Computed values

PdMo(NH3)4O4 (I4_1/amd); r2SCAN+rVV10; shortest N–H distance 1.03 angstrom; shortest Mo–O distance 1.77 angstrom; shortest Pd–N distance 2.04 angstrom